Calculated properties

Si(110) contacted by CrSi, with interfacial Ag was studied in DFT (r2SCAN), where its energy per unit interface area equals 1.18 J m⁻².

NbSn2 on Ge(111) was studied in DFT (r2SCAN), where its energy per unit interface area equals 0.82 J m⁻².

Within DFT (r2SCAN), c-BN(110) contacted by NiAs is found to have an energy per unit interface area of 3.66 J m⁻².

Within DFT (r2SCAN), Lu3Si5 on Si(111), with segregated S is found to have an energy per unit interface area of 0.02 J m⁻².

NbAl3 on Ga2AsSb(001) was studied in DFT (r2SCAN), where its energy per unit interface area equals 1.29 J m⁻².

Within DFT (r2SCAN), c-BN(001) contacted by Zn is found to have an energy per unit interface area of 4.01 J m⁻².

Within DFT (r2SCAN), AlN(0001) contacted by ErGa3 is found to have an energy per unit interface area of 1.42 J m⁻².

SiGe(110) contacted by YH2 was studied in DFT (r2SCAN), where its energy per unit interface area equals 0.36 J m⁻².

Si(001) contacted by Sr5Si3, with interfacial Au was studied in DFT (r2SCAN), where its energy per unit interface area equals -0.05 J m⁻².

Na on AlSb(001) was studied in DFT (r2SCAN), where its energy per unit interface area equals -0.87 J m⁻².

H-terminated diamond(001) contacted by Zr2Si was studied in DFT (r2SCAN), where its energy per unit interface area equals 2.34 J m⁻².

Si(110) contacted by NiSi, with interfacial Ir was studied in DFT (r2SCAN), where its energy per unit interface area equals 0.76 J m⁻².

Within DFT (r2SCAN), AlN(0001) contacted by TiOs is found to have an energy per unit interface area of 3.23 J m⁻².

Within DFT (r2SCAN), AlSb(110) contacted by ZrSi2 is found to have an energy per unit interface area of 0.84 J m⁻².

Si(110) contacted by V was studied in DFT (r2SCAN), where its energy per unit interface area equals 0.07 J m⁻².

Si(001) contacted by Ni2Si, with interfacial Ag was studied in DFT (r2SCAN), where its energy per unit interface area equals 1.17 J m⁻².

Within DFT (r2SCAN), H-terminated diamond(111) contacted by ZrCr2 is found to have an energy per unit interface area of 0.96 J m⁻².

diamond(001) contacted by Cu was studied in DFT (r2SCAN), where its energy per unit interface area equals 4.01 J m⁻².

Within DFT (r2SCAN), Si(111) contacted by Y5Si3, with interfacial S is found to have an energy per unit interface area of -0.67 J m⁻².

Within DFT (r2SCAN), GaN(0001) contacted by ScCo is found to have an energy per unit interface area of 0.85 J m⁻².

SiGe(001) contacted by NbSi2 was studied in DFT (r2SCAN), where its energy per unit interface area equals 1.56 J m⁻².

GaSb(110) contacted by LaPt5 was studied in DFT (r2SCAN), where its energy per unit interface area equals 0.09 J m⁻².

ZnO(000-1) contacted by NbRh was studied in DFT (r2SCAN), where its energy per unit interface area equals -1.28 J m⁻².

CaGe on ZnSe(001) was studied in DFT (r2SCAN), where its energy per unit interface area equals -1.17 J m⁻².

Within DFT (r2SCAN), AlGaN2(000-1) contacted by Zr2Rh is found to have an energy per unit interface area of -1.18 J m⁻².

4H-SiC(0001) contacted by Au was studied in DFT (r2SCAN), where its energy per unit interface area equals 1.38 J m⁻².

Within DFT (r2SCAN), LuSi on c-BN(001) is found to have an energy per unit interface area of 3.10 J m⁻².

AlN(000-1) contacted by LaPt5 was studied in DFT (r2SCAN), where its energy per unit interface area equals 1.33 J m⁻².

Within DFT (r2SCAN), CdSe(000-1) contacted by ErSi is found to have an energy per unit interface area of -1.18 J m⁻².

AlN(0001) contacted by Ni was studied in DFT (r2SCAN), where its energy per unit interface area equals 2.65 J m⁻².

Within DFT (r2SCAN), AlN(10-10) contacted by MgPd is found to have an energy per unit interface area of 2.05 J m⁻².

Within DFT (r2SCAN), TiAl2 on AlGaN2(0001) is found to have an energy per unit interface area of 0.46 J m⁻².